Computed values

Q: What does r²SCAN+D3(BJ)+SOC give for the (001) surface of W4AlSe8 (space group #216) (5.1 Å film)?
A: The density of states within about 0.2 eV of the Fermi level is 0.401 states/eV per atom.

Q: What does TASK give for Ag8As (space group #139)?
A: The density of states within about 0.2 eV of the Fermi level is 0.255 states/eV per atom.

Q: What does r²SCAN give for Sc3RuPd2 (space group #123)?
A: The density of states within about 0.2 eV of the Fermi level is 0.515 states/eV per atom.

Task: estimate the mBEEF result for Nb2W5 (space group #166).
Answer: density of states within about 0.2 eV of the Fermi level 0.406 states/eV per atom

Task: estimate the MS0 result for MgCoB (space group #129).
Answer: density of states within about 0.2 eV of the Fermi level 0.223 states/eV per atom

Task: estimate the vdW-DF-cx result for the (001) surface of MgSc3In (space group #63) (4.6 Å film).
Answer: density of states within about 0.2 eV of the Fermi level 1.490 states/eV per atom

Task: estimate the HSE06 result for the (10-10) surface of Sr2CaAg3 (space group #164) (4.6 Å film).
Answer: density of states within about 0.2 eV of the Fermi level 0.495 states/eV per atom

Task: estimate the PBEsol result for the (110) surface of ZnSnBi2 (space group #122) (9.1 Å film).
Answer: density of states within about 0.2 eV of the Fermi level 0.124 states/eV per atom